orthorhombic zirconium disilicide (ZrSi₂) [Cmcm, #63], C49 (axes c < a < b), relaxed uniaxial tension in the [001] direction | DFT (PBEsol) (remark: not checked against measurements; in r2SCAN an instability sets in before the peak) | engineering strain corresponding to the ideal tensile strength: 20 %
hexagonal osmium (Os) [P6₃/mmc, #194], under [21̄1̄0] uniaxial tensile stress | DFT (r2SCAN) (remark: not checked against measurements) | engineering strain corresponding to the ideal tensile strength: 12.5 %
cubic cobalt monoaluminide (CoAl) [Pm3̄m, #221], under [100] uniaxial tensile stress | RPBE (remark: not checked against measurements; in r2SCAN an instability sets in before the peak) | engineering strain corresponding to the ideal tensile strength: 60 %
cubic barium metastannate (BaSnO₃) [Pm3̄m, #221], cubic perovskite, ideal tensile test along [100], cell free to relax under zero stress in the other components | RPBE (remark: not checked against measurements; in r2SCAN an instability sets in before the peak) | engineering strain corresponding to the ideal tensile strength: 22.5 %